Simulation summary

α-quartz SiO₂, Ag-for-Si substitution (Ag(Si)), M_tot = 1 μ_B at q = -2, M_tot = 0 μ_B at q = -3, metastable state at q = -3 | DFT-r2SCAN (remark: an unsure charge correction; this method missed its lab check) | trap level Et − Ev (2-/3-): 5.52 eV | trap depth Ec − Et (2-/3-): 1.09 eV
In-Ga-Zn oxide (amorphous, 5:1:3 metal atomic ratio), Zn atom (bonded to 5 O at 1.97 to 2.27 Å), defect-free, melt-quenched sample 6 | LAK on r²SCAN geometries (remark: such values missed their lab check; a learned potential made the glass; the sign means little, as η is near 1) | zinc-67 quadrupolar coupling C_Q: 18.8 MHz
In-Ga-Zn oxide (amorphous, 4:1:1 metal atomic ratio), O atom (of those within 4 Å) whose 1s level changes most at an O vacancy (charge +2) | DFT-r2SCAN (remark: such values missed their lab check; a learned potential made the glass; some sites include a lasting rearrangement of the glass) | ¹⁷O quadrupole coupling constant magnitude C_Q averaged over the 5 sites where the ¹⁷O bonds to 3 In: 5.14 MHz | ¹⁷O quadrupole coupling constant magnitude C_Q averaged over the 6 sites where the ¹⁷O bonds to 4 In: 2.13 MHz | mean magnitude of the nuclear quadrupole coupling constant C_Q of ¹⁷O over the 4 sites bonded to 1 In, 1 Ga and 1 Zn: 4.93 MHz
α-AlF₃(011̄2), six-coordinated site, reaction Al(OiPr)2* + F* + iPrOH(g) → Al(OiPr)3* + HF(g) at a top Al atom (originally bonded to 6 F), 1.92 nm^2 surface supercell | ωB97M-V//r²SCAN+rVV10 (remark: not checked against measurements; a state may be metastable) | reaction energy ΔE for taking up the ligand: 1.06 eV
SiH₄* + Br* → SiH₃* + HBr* on Si-terminated NbSi₂(101̄2) with a Br precoverage of 6.5 per nm², cell cross-section 1.53 nm^2 | harmonic transition-state theory on rev-vdW-DF2 (remark: this method missed its lab check on clean surfaces' barriers; the surface itself rearranges; the barrier may be too high, as the path starts above the reactants' lowest state; the layer rearranges into a higher form than its reference, and a lower one may exist) | log10 of the forward rate coefficient in s⁻¹ per surface site at 200 °C, for unit coverages of the reactants: -9.5 | log10 of the forward rate coefficient in s⁻¹ per surface site at 300 °C, for unit coverages of the reactants: -5.9 | log10 of the forward rate coefficient in s⁻¹ per surface site at 400 °C, for unit coverages of the reactants: -3.3 | log10 of the reverse reaction rate per site in s⁻¹ at unit coverages and 300 °C: -1.3
Al(N(CH₃)₂)3 + O → Al(CH₃NCH₂)(N(CH₃)₂)2 + OH in the gas phase | ωB97X-D3(BJ) | entropy change from separated reactants to the triplet-path TS at 298 K and 1 bar: -115.8 J/(mol K) | ZPE correction to ΔH‡ (triplet surface, relative to separated reactants): -14.1 kJ mol⁻¹
Zn_6 adsorbed on pristine β-Si₃N₄(0001), prior to any reaction with the substrate | r²SCAN+rVV10 (remark: this method missed its lab check; the surface is metastable, as it has a lower form; the flat form isn't level) | energy difference between heaped or upright and flat-lying structures (former minus latter): 0.95 eV
bare (101̄0) surface of AlN, ordered monolayer of the amine C12H27N (R-NH2 → RNH2*, R = dodecyl), surface density 2.59 molecules per nm², 2 in each cell | rev-vdW-DF2 (remark: this kind of calculation missed its lab check; such changes were mostly too negative; protons moved, so the layer isn't quite the equation's product) | Φ_coated − Φ_uncoated (step in E_vac at zero band bending): -0.95 eV
aqueous-phase scission of the silicon–oxygen bond in SiF₃-OSi(OH)₃ (a molecular model for SiO₂) by HF, 6 extra explicit H2O, [etchant] = 1 M, associative pathway | r²SCAN-D4/SMD//B3LYP-D4 (remark: this method missed its lab check) | Gibbs energy of activation at 25 °C taken as the largest increase from the reactants or any preceding minimum: 28.4 kJ mol⁻¹ | log10(k_Eyring/s⁻¹) per bond at 25 °C with 1 mol/L etchant: 7.8
diamond(111) with every top-layer C capped by a single H, etch step (*C)3CH + Br(g) → (*C)3C• + HBr(g) (Br• taking H), 0.88 nm^2 surface supercell | rev-vdW-DF2//r²SCAN+rVV10 (remark: not checked against measurements; without the halogen atom's spin-orbit coupling) | reaction energy at infinite separation of both reactants and products: 0.44 eV
GaAs, Sb-for-Ga substitution (Sb(Ga)), most stable geometry for each charge state | DFT-r2SCAN | defect relaxation volume in charge state +2 at EF = E_VBM: 17.1 Å3 | V_rel (q = +2, EF = CBM): 52.5 Å3 | biaxial strain coefficient of the formation energy ((001) plane, tensile strain positive) in charge state +2, Fermi energy at the valence-band maximum: -88 meV/% | strain derivative of the defect formation energy under uniaxial tension along [110], charge state +2, Fermi level at the VBM: -43 meV/%
chd adsorbed on Mo(110) precovered with 1.7 PhEt per nm², 1.75 nm² cell, PhEt: ethylbenzene, chd: 1,3-cyclohexadiene | RPBE//rev-vdW-DF2 (remark: the same calculation in rev-vdW-DF2 missed its lab check on clean surfaces; the search may have missed a lower arrangement of the layer; the clean surface's cell may differ in width) | E_ads − E_ads(clean surface), positive if weaker: 0.76 eV